DFT results

Q: What does RPBE//rev-vdW-DF2 give for the reaction AlF* + H* → Al* + HF* on Ir(111) (remark: a lower minimum lies just before the saddle; no saddle was found on the path; the top lies below the separated reactants or products)?
A: The activation energy along the proposed path, from separately adsorbed reactants is 2.33 eV.

Q: What does r2SCAN+rVV10//rev-vdW-DF2 give for MoI2* + H* -> MoI* + HI* on Mo (110) (remark: the same calculation in rev-vdW-DF2 missed its lab check; a bond is so stretched that an adsorbate may be little more than its pieces; no saddle, and the path may rise further; the top lies below the separated reactants or products)?
A: The activation energy along the proposed path, from separately adsorbed reactants is 1.84 eV.

Task: estimate the rev-vdW-DF2 result for the reaction RhCl3* + Al* → RhCl2* + AlCl* on Al/Rh-terminated RhAl(110) (remark: this method missed its lab check; a lower minimum lies just before the saddle; no saddle was found on the path; the top lies below the separated reactants or products).
Answer: activation energy along the proposed path, from separately adsorbed reactants -0.47 eV

Q: What does r2SCAN+rVV10//rev-vdW-DF2 give for the Rh(111) surface reaction H* + ZnCl* → HCl* + Zn* (remark: the same calculation in rev-vdW-DF2 missed its lab check; no saddle, and the path may rise further; the slab's lower magnetic state isn't used)?
A: The activation energy along the proposed path, from separately adsorbed reactants is 1.54 eV.

Q: What does RPBE//rev-vdW-DF2 give for the surface reaction CuI* + H* = Cu* + HI* on the (111) facet of Cu (remark: probably too high; no saddle, and the path may rise further)?
A: The activation energy along the proposed path, from separately adsorbed reactants is 1.49 eV.

Q: What does RPBE//rev-vdW-DF2 give for the reaction W(N(CH3)2)2* + H* → W(N(CH3)2)* + HN(CH3)2* on W(110) (remark: no saddle was found on the path)?
A: The activation energy along the proposed path, from separately adsorbed reactants is 1.98 eV.

Q: What does RPBE//rev-vdW-DF2 give for *Al(C2H5)2 + *RuCl2(CO)3 → *Al(C2H5)2Cl + *RuCl(CO)3 on Al-terminated RuAl(100) (remark: close to its periodic image, so may depend on the cell's size; no saddle, as the path falls straight to the products)?
A: The activation energy along the proposed path, from separately adsorbed reactants is 0.98 eV.

Q: What does optB88-vdW//rev-vdW-DF2 give for the reaction H2O* + O* → 2 OH* on Mo/N-terminated β-Mo2N(001) (remark: the same calculation in rev-vdW-DF2 missed its lab check; no saddle, as the path falls straight to the products; the top lies below the separated reactants or products)?
A: The activation energy along the proposed path, from separately adsorbed reactants is -0.32 eV.

Task: estimate the r2SCAN+rVV10//rev-vdW-DF2 result for the reaction Ru(EtCp)2* + O* → Ru(cyclo[C(CHCH3)CHCHCHCH])(EtCp)* + OH* on Ru(0001) precovered with 5.0 O per nm² (periodic surface cell of 1.59 square nanometres) (remark: the same calculation in rev-vdW-DF2 missed its lab check on clean surfaces' barriers; no saddle, and the path may rise further).
Answer: activation energy along the proposed path, from separately adsorbed reactants 1.50 eV